First-principles data

Ba-substituted Ruddlesden-Popper Sr₃Ti₂O₇ (1 Ba on Sr sites per 2 f.u.) (stress-free, space group Cmmm, the ideal Ruddlesden-Popper cell's axes a ≤ b, single domain at 0 K and fixed strain) was studied in r2SCAN+rVV10 with PBEsol's Born charges and ε∞ (remark: this method missed its lab check), where its static relative permittivity εr (lowest principal value) equals 28.9, its middle principal value of the diagonalised static permittivity tensor equals 186 and its static dielectric constant εs (largest principal component) equals 190.
N on Al's site in wurtzite AlN (space group P63mc) (charge +3, spin 1/2, about Cs symmetry) was studied in HSE06 hybrid DFT, where its total net spin on aluminum atoms equals 0.01 electrons and its total net spin on nitrogen atoms equals 0.99 electrons.
Within r2SCAN+rVV10 with HSE06 band edges, substitutional As on the Ge site (As_Ge) in ordered GeSe₀.₇₅S₀.₂₅ (space group P1̄) (an ordered alloy, on the 2i site with 1 S + 2 Se neighbours at a mean 2.53 Å, with the pure elements as reservoirs) (remark: not checked against measurements) is found to have a formation energy with the Fermi level at midgap of 0.91 eV and a defect charge state q (EF at midgap) of 1 e.
Within DD-PBE0 on HSE06 geometries, a Zr self-interstitial (Zrᵢ) in monoclinic ZrO₂ (charge -1, spin 1/2, about C1 symmetry, nucleus: O with 5 Zr at 2.12 to 2.34 Å, 4.71 Å from the atom with the most spin) is found to have an isotropic part of the ¹⁷O hyperfine tensor of -14.5 MHz, a ¹⁷O anisotropic hfi parameter (A∥ − a)/2 of -1.24 MHz, an eQV_zz/h at the ¹⁷O nucleus of 1.44 MHz and an atomic spin population (Voronoi partitioning) of 0.006 electrons.